diamond (carbon), F_C, charge state +1 by DFT (r2SCAN) => off-center displacement of F 0.32 Å